Formula; Space group; System; Method; Remark; Formation energy from the elements [eV/atom]; lab value
cadmium indium gallium selenide CdInGaSe4; #16; -; LDA; -; -0.5; -
Mo2Hf2CN3; #187; -; PBE; doubtful: it includes the strain energy of another functional's geometry; -0.7; -
HfZrTi2O8; C222; -; LAK; doubtful: it includes the strain energy of another functional's geometry; -3.6; -
PbAu4GeP4; #38; -; r2SCAN+SOC; doubtful: it includes the strain energy of another functional's geometry; -0.1; -
ordered AgIn0.5Ga0.5Te2; #42; -; PET-OMAD-S (machine-learned potential); -; -0.2; -
aluminum gallium arsenide Al4Ga3As7; #160; R3m order with 43% unlike pairs; PET-OMat-S (machine-learned potential); -; -0.4; -
Ni-Sn-Bi compound Ni3Sn2Bi2; #12; -; optB88-vdW; -; 0.0; -
BiScO3; R3c; -; MS2; doubtful: it includes the strain energy of another functional's geometry; -2.4; -
6H-SiC; P63mc; started as P63mc; AM05; -; -0.3; formation enthalpy -65.2 kJ/mol (6H, 298 K)
SnK2BrClI4; #107; -; PET-MAD-S 1.6 (machine-learned potential); -; -1.3; -
CoPt2NiSi4; Pm; -; MACE-MPA-0 (machine-learned potential); -; -0.6; -
NaTi2CAs; P4mm; -; PBEsol; -; -0.3; -
TiO2; P3121; -; rSCAN; -; -3.2; TiO2 (phase not stated): formation enthalpy -938 kJ/mol
titanium molybdenum rhenium telluride TiMo2ReTe8; #187; -; rev-vdW-DF2; -; -0.2; -
HfTa3Si4; Pmma; -; r2SCAN; doubtful: it includes the strain energy of another functional's geometry; -0.3; -
Na2FBr; #123; -; PET-MAD-S 1.6 (machine-learned potential); -; -2.2; -
titanium hafnium molybdenum carbide Ti2HfMoC4; #12; -; r2SCAN; -; -0.8; -
In4Ga2P3Sb3; P3m1; -; LDA; doubtful: it includes the strain energy of another functional's geometry; -0.1; -
strontium chromium gallium oxide Sr2CrGaO5; #46; -; PBE+U; -; -2.7; -
ordered Sn0.125Si0.875; #146; -; PBE; -; 0.2; -
CdGePBi; R3m; -; r2SCAN; -; 0.1; -
Mg3S2Se; #139; -; PBEsol; -; -1.4; -
Ga7P2As5; #160; -; PET-OMAD-S (machine-learned potential); -; -0.3; -
TaNbN2; Imm2; -; PBE; -; -1.2; -
Hf4AlN3; P63/mmc; -; PBE; doubtful: it includes the strain energy of another functional's geometry; -1.5; -
InBNAs; #156; -; rev-vdW-DF2; -; -0.1; -
ordered GaTe0.25Se0.25S0.5; #42; -; PBE; doubtful: it includes the strain energy of another functional's geometry; -0.4; -
scandium indium yttrium oxide ScInY2O6; #146; -; PBE; doubtful: it includes the strain energy of another functional's geometry; -3.0; -
ZnCdSeO; #24; -; PBE; -; -0.9; -
ordered Mg0.375Cd0.625O; #6; -; PBEsol; doubtful: it includes the strain energy of another functional's geometry; -1.6; -
thallium arsenic selenide; #160; -; PBEsol; -; -0.3; -
cobalt monogermanide; #194; -; LDA; -; 0.2; -